monoclinic ordered Zr0.5Ti0.5Te2 [P2/m], (100) in-plane biaxial strain of +2.4%, no out-of-plane cell relaxation by mBEEF → computed band gap 0.00 eV
monoclinic Sn3Zr2Se10 [C2/m], under uniaxial strain of +1.6% in the [010] direction by r2SCAN+D3(BJ) → computed band gap 0.57 eV
Sb2Ga2SSe5 [Cm], +0.75% uniaxial strain along [001] by SCAN+rVV10 → computed smallest direct gap 0.803 eV
tetragonal Sc5Sb4Se [I4/m], under uniaxial strain of -0.75% in the [100] direction by PET-OMAD-S (machine-learned potential) → volume 23.4 Å³/atom
monoclinic YLaK2O4 [P2/m] by HSE06+BSE → reflectance at 589 nm 9.985 %, refractive index at 589 nm 1.924
orthorhombic Ga2MnSbO8 [Cmmm], 5 GPa by HSEsol → net moment 0.17 μB/atom
monoclinic Ag5Se2Cl [C2/m] by PBEsol (remark: doubtful: it relaxed to a cell whose proportions differ from the given one's by over 8%) → mean electron mass 0.22 m_e
orthorhombic CdAg2GeS2Se2 [Fmm2] by r2SCAN → computed smallest direct gap 0.536 eV
hexagonal SnFe3U2 [P6_3/mmc] by PBEsol (remark: doubtful) → volume 15.7 Å³/atom
rhombohedral AlCoF6 [R-3] by optB88-vdW → density of states within about 0.2 eV of the Fermi level 0.849 states/eV per atom, spin polarisation near the Fermi level -100 %, largest spin moment on one atom 3.115 μB
TiNbSb [P4/nmm] by vdW-DF3-opt1 → density of states within about 0.2 eV of the Fermi level 0.610 states/eV per atom
Y3Pt2Au3 [P-62m] by HSE06 → computed band gap 0.00 eV
monoclinic aluminium sulfide [C2/c], fixed Al2Se3 cell by r2SCAN → mean distance to the nearest neighbour 2.333 Å, mean distance from the S site to its 4 nearest neighbours 2.552 Å
orthorhombic PtCo3Fe4B4 [Amm2] by PBEsol → energy of formation -0.29 eV/atom
CaCoNiGe2 [I-4m2], -2% biaxial strain in the (001) plane by HSEsol → net moment 0.23 μB/atom
WO3 [P4/nmm], +6.75% shear strain between [100] and [001] by r2SCAN50 → computed smallest direct gap 4.725 eV; vs experiment: unstrained WO3 (P21/c): smallest direct gap = 3.5 eV (direct optical gap, photoelectrochemical)